First-principles data

According to harmonic transition-state theory on RPBE//rev-vdW-DF2, the elementary step SiH3Cl* + * → SiH3* + Cl* on C54-TiSi2(111) with Si termination (remark: a pose with a barely broken bond is lower; the reactant is unbound in this method, so this means little) has a log10(kf/s⁻¹) at 200 °C of 6.1, a log10(kf/s⁻¹) at 300 °C of 6.9 and a log10(kf/s⁻¹) at 400 °C of 7.5.

At the r2SCAN on HSE06 geometries level, Mg on C's site in C (Fd-3m) (charge +1, spin 3/2, about Td symmetry, nucleus: C with 4 C at 1.52 to 1.54 Å, 3.69 Å from the atom with the most spin, mean of 12 alike) shows a net unpaired spin inside the atomic Voronoi polyhedron of 0.011 electrons.

According to r2SCAN+rVV10, a tungsten interstitial defect in wurtzite cadmium selenide (P63mc, hexagonal) (remark: the spin is unsure; a lower state may be missing) has a number of unpaired electrons (q = +3) of 3, a number of unpaired electrons (q = +2) of 2, a local magnetic moment on the W atom in charge state +3, within its PAW sphere of 2.54 Bohr magnetons and a local magnetic moment on the W atom in charge state +2, within its PAW sphere of 1.84 Bohr magnetons.

According to HISS + one-dimensional multiphonon theory with HSE06 coupling, niobium replacing silicon in 4H-silicon carbide (quasi-cubic Si site, spin moment 0 μB in charge state +1 and 1 μB in charge state 0) (remark: from an extrapolated curve; other routes probably dominate; depends on where the coupling is taken; such values missed their lab check badly, and real capture can be far faster) has an electron capture cross-section σn at 300 K via direct multiphonon emission, defect charge q = +1 before capture of 2.8e-19 cm².

At the rev-vdW-DF2 level, splitting of chemisorbed SiClI2 into adsorbed SiClI and an iodine adatom on Si-terminated MoSi2(112) with the tetragonal structure shows a d(Si–I) at the transition state for the bond being cleaved of 2.75 Å, an imaginary frequency of the transition state (magnitude, rigid slab) of 6 1/cm, a Bader charge on the adsorbate in the transition state (net) of -0.36 e and a zero-point energy correction to the forward activation energy of 0.00 eV.

At the LAK on r2SCAN geometries level, the threading edge dislocation (TED) in InN (indium(III) nitride) (P63mc, hexagonal) (Burgers vector 1/3⟨11-20⟩, line along [0001], glide plane (1-100), core structure: 5/7 ring, dipole array with cores 19 Å apart) (remark: the same calculation in r2SCAN missed its lab check; the cell has little or no gap, so it may not be converged) shows a dislocation core energy difference from the r2SCAN lowest-energy core reconstruction of 0.014 eV/Å.

At the PBEsol level, Bi substituting for Al at the Σ7 (321)[-111] symmetric tilt grain boundary in fcc Al (boundary area 0.30 nm² per bismuth atom, laterally clamped tension normal to the boundary at 0 K, bicrystal with 52 sites, least width 4.9 Å, boundary spacing 14 Å, clean bicrystal length as gauge length, tension counted positive) (remark: not fully relaxed; a rearranged structure's, as it has already given way in part) shows a σnn(ε = 27%) of 5.5 GPa.

According to r2SCAN+rVV10, the reaction Si-O + HF → Si-F + H-O of one molecule with one Si-O bond in amorphous MgSiO3 (at one 1.62 Å bond picked as typical, with the attacked Si bonded to 4 O, and the leaving O to 1 Si and 2 Mg at angles of 98° and 130° to the bond) (remark: not checked against measurements; a learned potential made the glass; other bonds change too; the search is unsure in glasses with a metal) has a reactant complex energy with respect to the isolated molecule and the empty glass of -1.20 eV.